Calculated properties

triclinic Ag2 Br2 I2 Zn1 (P1, no. 1) by r2SCAN+SOC -> average electron effective mass 0.27 m0
trigonal Al2 Co8 Ti1 W1 (P3m1, no. 156) by DFT (PBEsol) -> density 9.071 g/cm^3, average distance from each atom to its closest neighbor 2.399 angstrom, lattice parameter a 4.623 angstrom, unit-cell parameter c 7.487 angstrom, average Ti-site bond length (16 nearest neighbors) 2.743 angstrom
tetragonal Ge3 Li4 Sr1 (P4/mmm, no. 123) by r2SCAN meta-GGA -> cell volume per atom 20.9 A^3/atom
tetragonal H1 Na1 Se1 (P4mm, no. 99) by rev-vdW-DF2 -> heat of formation -0.50 eV/atom; vs expt.: H1 Na1 Se1 (phase not stated): formation enthalpy = -27.8 kcal/mol (298 K)
trigonal Ag2 C2 Ca1 O6 (P$\bar{3}$, no. 147) by r2SCAN+rVV10 (remark: doubtful) -> harmonic average of the effective mass of holes over crystal directions 2.243 m0
tetragonal Mn1 Ti1 (P4/nmm, no. 129) by PBEsol+SOC -> DOS within ~0.2 eV of E$_{F}$ 1.315 states/eV per atom
monoclinic Al2 Li2 S6 Si1 (Cc, no. 9) by r2SCAN meta-GGA -> cell volume per atom 20.6 A^3/atom
tetragonal Be1 Pb3 S4 (I$\bar{4}$2m, no. 121) by PET-OMat-S (machine-learned potential) -> heat of formation -0.46 eV/atom
orthorhombic Fe3 Mn3 Ni1 Pd1 (Cmcm, no. 63), pressure: 4.5 GPa by PBEsol+DMFT -> maximum long-time d-shell magnetic moment in the paramagnetic phase 3.192 Bohr magnetons, maximum equal-time d-shell moment 3.437 Bohr magnetons
Ag2FeCuSb2O8 (P-4) by r2SCAN meta-GGA -> speed of sound (shear waves, polycrystal) 1.627 km/s, Debye temperature derived from elastic moduli 222.2 K
orthorhombic Al2 B3 In3 P8 (P222, no. 16), -1% equibiaxial strain in (010) by DFT-LDA -> average electron effective mass 0.38 m0
tetragonal Al1 K1 Te2 (P4$_{2}$/m, no. 84), -1.5% equibiaxial strain in (001) by SOGGA -> average electron effective mass 0.67 m0